Computed values

B2GP-PLYP-D3(BJ)//ωB97X-D3(BJ) predicts that the gas-phase dissociative ionization e⁻ + LaCl2(NCO) → LaCl2⁺ + NCO + 2 e⁻ (remark: not checked against measurements) has a thermochemical threshold energy at 0 K of 11.26 eV.

LAK on r2SCAN geometries predicts that a Zn atom (bonded to 4 O; 3.95 Å from the defect) at an O vacancy holding two H (charge 0; as two H on metals; the missing O was bonded to 1 Ga and 3 Zn; nearest metals Zn at 1.6 Å, Ga at 1.9 Å, Zn at 1.9 Å, Zn at 3.0 Å and Zn at 3.2 Å) in a-GaZnO (Ga:Zn = 1:2) (remark: such values missed their lab check; a learned potential made the glass) has a quadrupole coupling C_Q of ⁶⁷Zn of 23.9 MHz.

HISS predicts that Cr substituting for Hf in monoclinic HfO2 (net spin 2 μB at charge +2 and 1 μB at charge +1) (remark: the same atoms are lower as another defect; such values missed their lab check) has a vertical emission energy if radiative (electron capture at charge +2) of 4.61 eV.

ωB97M-V/SMD//B3LYP-D4 predicts that the aqueous cleavage of the Ge-O bond of GeH(GeH3)2-OH (a cluster model of germanium) by HF with H3O⁺ (3 further explicit waters, etchant at 1 mol/L, its parts already together, associative path) (remark: this method missed its lab check) has a Gibbs energy of the reactant complex relative to the separated reactants (25 °C) of 6.3 kJ/mol, a Gibbs energy of the intermediate relative to the separated reactants (adduct, 25 °C) of 4.4 kJ/mol and a Gibbs energy of the product complex relative to the separated reactants (25 °C) of -6.4 kJ/mol.

r2SCAN-D4/SMD//B3LYP-D4 predicts that the aqueous cleavage of the Si-Si bond of SiH-Si across the dimer of a nine-atom cage cut from Si(100) and capped with H (a cluster model of silicon) by water (3 further explicit waters, in pure water, direct path with no adduct) (remark: this method missed its lab check) has a Gibbs energy of the reactant complex relative to the separated reactants (25 °C) of 21.8 kJ/mol, a Gibbs energy of the first transition state relative to the separated reactants (Si-O forms, Si-Si breaks and H transfer, 25 °C) of 91.8 kJ/mol, a Gibbs energy of the intermediate relative to the separated reactants (with the bond broken and a new group on the center, 25 °C) of 82.0 kJ/mol, a Gibbs energy of the second transition state relative to the separated reactants (2 H transfers, 25 °C) of 72.6 kJ/mol and a Gibbs energy of the product complex relative to the separated reactants (25 °C) of -30.3 kJ/mol.

ωB97X-D3(BJ) predicts that gaseous IrCp(NMe3)⁻ (doublet, rearranged, anion of: (cyclopentadienyl)(trimethylamine)iridium) has a zero-point energy of 5.567 eV.

ωB97M-V/SMD//B3LYP-D4 gives F⁻-mediated hydrolysis of the Si–O linkage in the SiO2 model compound Si(OSiH3)2(OH)-OSiH3 under aqueous conditions (3 further explicit waters, etchant at 1 mol/L, associative path) (remark: this method missed its lab check; in ωB97M-V/SMD it lies below a neighboring minimum, so is no barrier from that side) a Gibbs energy of the third transition state relative to the separated reactants (H transfer, 25 °C) of 58.5 kJ/mol.

r²SCAN gives an O atom (bonded to 1 Ga and 2 Zn; 2.66 Å from the defect) at interstitial H (charge -1; as a hydroxyl; nearest metals Zn at 2.4 Å, Zn at 2.5 Å, Ga at 2.8 Å, Ga at 2.9 Å and Zn at 2.9 Å) in amorphous In-Ga-Zn oxide (In:Ga:Zn = 1:3:6) (remark: such values missed their lab check; a learned potential made the glass; it may ionize in a larger cell; metals trap two of the electrons, and in HSE06 such forms are almost never as stable as charge +1) a quadrupole coupling C_Q of ¹⁷O of 4.80 MHz and a field-gradient asymmetry η of 0.89.